Simulation summary

| crystal | space group | case | theory | remark | surface energy per unit area [J m-2] |
|---|---|---|---|---|---|
| hexagonal Ca₃Au₂AgIn₃ (101̄0) | P6̄2m, hexagonal | slab thickness = 20.5 Å | r²SCAN+SOC | doubtful: it includes the strain energy of another functional's geometry | 0.94 |
| orthorhombic Pb₃S₂Se (100) | Immm, orthorhombic | slab thickness = 8.4 Å | DFT-LDA | doubtful: it includes the strain energy of another functional's geometry | 0.46 |
| trigonal Ag₄CuIn (112̄0) | P3m1, trigonal | slab thickness = 4.4 Å | HSE06 hybrid DFT | doubtful: it includes the strain energy of another functional's geometry | 0.79 |
| Li3PrSb2 | P-3m1 | (10-10) surface, 3.9 Å film | SevenNet-l3i5 (machine-learned potential) | - | 0.82 |
| tetragonal Pt₄NiCu₄ (001) | I4/mmm, tetragonal | slab thickness = 5.5 Å | PET-OMat-S (machine-learned potential) | - | 1.82 |
| triclinic Mn₂CuAs₂O₈ (001) | P1̄, triclinic | slab thickness = 6.2 Å | PET-OMat-S (machine-learned potential) | - | 0.31 |
| K2CuNbS4 | Fddd | (100) surface, 5.5 Å film | r2SCAN meta-GGA | - | 1.01 |
| Ca2RhAl3 | P63/mmc | (10-10) surface, 9.6 Å film | HSE06 hybrid DFT | doubtful: it includes the strain energy of another functional's geometry | 0.93 |
| orthorhombic Ti₂GeSi₃ (110) | Pmm2, orthorhombic | slab thickness = 9.0 Å | r2SCAN meta-GGA | - | 1.44 |
| orthorhombic Ta₂CN (110) | Cmc2₁, orthorhombic | slab thickness = 8.2 Å | HSE03 | doubtful: it includes the strain energy of another functional's geometry | 2.90 |
| rhombohedral YScN₂ (101̄0) | R3̄m, rhombohedral | slab thickness = 6.7 Å | HSE12 | doubtful: it includes the strain energy of another functional's geometry | 3.08 |
| tetragonal CaAlSi (100) | I4₁md, tetragonal | slab thickness = 6.3 Å | DFT-LDA | doubtful: it includes the strain energy of another functional's geometry | 1.11 |
| rhombohedral Cs₄HgP₂ (112̄0) | R3̄m, rhombohedral | slab thickness = 12.2 Å | SevenNet-l3i5 (machine-learned potential) | - | 0.07 |
| trigonal SrMn₂F₆ (101̄1) | P3̄1m, trigonal | slab thickness = 7.0 Å | r²SCAN+rVV10 | doubtful: it includes the strain energy of another functional's geometry | 0.56 |
| tetragonal Zr₂Nb₂Pd (101) | I4/mmm, tetragonal | slab thickness = 6.5 Å | r2SCAN meta-GGA | - | 2.24 |
| orthorhombic Ca₃PbH₂ (110) | Cmcm, orthorhombic | slab thickness = 6.9 Å | r2SCAN meta-GGA | - | 0.85 |
| tetragonal CaNbRh₂ (110) | P4/mmm, tetragonal | slab thickness = 8.9 Å | DFT (PBEsol) | - | 1.45 |
| Cd2Zn3S2Te3 | R3m | (11-20) surface, 4.2 Å film | HSE06 hybrid DFT | - | 0.17 |
| CoPd2 | C2/m | (001) surface, 5.9 Å film | HSE03 | doubtful: it includes the strain energy of another functional's geometry | 1.03 |
| hexagonal Ti₄AuAsN₂ (112̄0) | P6̄m2, hexagonal | slab thickness = 4.6 Å | DFT (PBEsol) | - | 2.00 |
| orthorhombic Pt₆Cu₅Al (010) | Cmmm, orthorhombic | slab thickness = 11.7 Å | HSE06 hybrid DFT | doubtful: it includes the strain energy of another functional's geometry | 1.77 |
| rhombohedral GeSi₈C (112̄0) | R3m, rhombohedral | slab thickness = 3.7 Å | r2SCAN meta-GGA | doubtful: it includes the strain energy of another functional's geometry | 0.90 |
| CaHf4Zn5 | P4/mmm | (101) surface, 13.0 Å film | DFT (PBEsol) | - | 1.83 |
| SrCaPtAu | F-43m | (110) surface, 10.2 Å film | TM | doubtful: it includes the strain energy of another functional's geometry | 0.75 |